Computed values

According to r²SCAN+rVV10, hexagonal CGa2Ta2 (space group P63/mmc) has a modulus of rigidity of 94 GPa and a modulus of elasticity of 239 GPa.

At the r²SCAN+rVV10 level, Mg8Hg3MoTe12 (space group P1) shows a modulus of rigidity of 11 GPa and a modulus of elasticity of 29 GPa.

At the r²SCAN level, orthorhombic molybdenum diphosphide (space group Pnma) shows a modulus of rigidity of 59 GPa and a modulus of elasticity of 148 GPa.

According to r²SCAN, CaIrAs (space group Pnma) has a modulus of rigidity of 64 GPa and a modulus of elasticity of 160 GPa.

At the r²SCAN+U level, monoclinic Mo9O26 (space group P2/c) shows a modulus of rigidity of 50 GPa and a modulus of elasticity of 128 GPa.

According to r²SCAN, orthorhombic Ru2V (space group Pnma) has a modulus of rigidity of 121 GPa and a modulus of elasticity of 319 GPa.

At the r²SCAN level, HfWC (space group P3m1) shows a modulus of rigidity of 124 GPa and a modulus of elasticity of 319 GPa.

According to r²SCAN, monoclinic Li2Sb3Sc6Te6 (space group C2/m) has a modulus of rigidity of 23 GPa and a modulus of elasticity of 57 GPa.

At the r²SCAN level, orthorhombic C4Hf4NNb (space group Imm2) shows a modulus of rigidity of 204 GPa and a modulus of elasticity of 488 GPa.

At the r²SCAN level, monoclinic CMoV (space group P21/c) shows a modulus of rigidity of 145 GPa and a modulus of elasticity of 373 GPa.

According to r²SCAN, orthorhombic C3Hf2Zr (space group Immm) has a modulus of rigidity of 187 GPa and a modulus of elasticity of 446 GPa.

At the r²SCAN+rVV10 level, monoclinic AlBiO6Sr2 (space group P21/c) shows a modulus of rigidity of 76 GPa and a modulus of elasticity of 197 GPa.

At the r²SCAN level, monoclinic ReW2 (space group C2/m) shows a modulus of rigidity of 151 GPa and a modulus of elasticity of 393 GPa.

According to r²SCAN+rVV10, rhombohedral mercury titanate (space group R3c) has a modulus of rigidity of 69 GPa and a modulus of elasticity of 182 GPa.

At the r²SCAN level, monoclinic NiPd3Si4 (space group Pm) shows a modulus of rigidity of 70 GPa and a modulus of elasticity of 185 GPa.

At the r²SCAN level, rhombohedral MgO3Pb (space group R3c) shows a modulus of rigidity of 73 GPa and a modulus of elasticity of 186 GPa.

At the r²SCAN level, Sr7Sn23Sb2O32 (space group P1) shows a modulus of rigidity of 19 GPa and a modulus of elasticity of 48 GPa.

According to r²SCAN, orthorhombic O6Rh3Sr (space group Pnma) has a modulus of rigidity of 78 GPa and a modulus of elasticity of 205 GPa.

At the r²SCAN level, tetragonal NbSTa (space group P4/nmm) shows a modulus of rigidity of 49 GPa and a modulus of elasticity of 121 GPa.

According to r²SCAN, cubic BeCo2Ni2Si3 (space group Pn-3m) has a modulus of rigidity of 87 GPa and a modulus of elasticity of 231 GPa.

According to r²SCAN, tetragonal Au2RuTi2 (space group I4/mmm) has a modulus of rigidity of 43 GPa and a modulus of elasticity of 120 GPa.

At the r²SCAN+U level, Cu5GaGe5BO18 (space group P1) shows a modulus of rigidity of 26 GPa and a modulus of elasticity of 69 GPa.

At the r²SCAN level, α-boron (space group R-3m) shows a modulus of rigidity of 210 GPa and a modulus of elasticity of 476 GPa. Experimentally, B (amorphous) has a Young's modulus of 441 GPa (rods, about 99 wt% boron). Experimentally, B (β-rhombohedral (R-105), R-3m) has a shear modulus of 203 GPa (sound velocity).

According to r²SCAN+rVV10, monoclinic GeN3NaSi (space group Cc) has a modulus of rigidity of 103 GPa and a modulus of elasticity of 259 GPa.

At the r²SCAN+rVV10 level, monoclinic B4C4Li2Mg (space group C2/c) shows a modulus of rigidity of 123 GPa and a modulus of elasticity of 295 GPa.

According to r²SCAN, NaTa3N4 (space group P-3m1) has a modulus of rigidity of 118 GPa and a modulus of elasticity of 299 GPa.

According to r²SCAN, Ba2Sc5In3O2 (space group I4/mmm) has a modulus of rigidity of 31 GPa and a modulus of elasticity of 75 GPa.

At the r²SCAN level, Ba3ZnO4 (space group Pmc21) shows a modulus of rigidity of 27 GPa and a modulus of elasticity of 72 GPa.

At the r²SCAN level, monoclinic C6Zr7 (space group C2/m) shows a modulus of rigidity of 148 GPa and a modulus of elasticity of 353 GPa.

According to r²SCAN, monoclinic K2Li2O4Ti (space group P21/c) has a modulus of rigidity of 19 GPa and a modulus of elasticity of 51 GPa.

According to r²SCAN, tetragonal SnZr8 (space group I4/mmm) has a modulus of rigidity of 40 GPa and a modulus of elasticity of 106 GPa.

According to r²SCAN, rhombohedral Au7Bi4CoSb12 (space group R-3) has a modulus of rigidity of 31 GPa and a modulus of elasticity of 81 GPa.